{"compound": "KTlZn2F6", "space_group": "Fm-3m", "method": "AM05", "remark": "doubtful: it includes the strain energy of another functional's geometry", "formation energy referenced to the Pm-3m phases of KZnF3 and TlZnF3 [meV/atom]": -0.342}